compound; system; theory; change in the cell's outward dipole (at the transition state, from the surface before the step) [e Å]; Hirshfeld charge of the reacting Si atom (at the transition state) [e]; Hirshfeld charge of the reacting Ge atom (at the transition state) [e]; Hirshfeld charge of the reacting F atom (at the transition state) [e]; Hirshfeld charge of the reacting H atom (at the transition state) [e]; change in the cell's outward dipole (after the step, with any gaseous product gone, from the surface before the step) [e Å]
H-terminated Si(111) (one H per surface Si atom); etch step (*Si)GeHCl2 + HF(g) → *SiH + GeHCl2F(g) (HF breaking the last Ge-Si back bond), computational cell spanning 1.15 nm² in the surface plane; r2SCAN+rVV10; -0.11; 0.01; 0.38; -0.19; 0.02; 0.31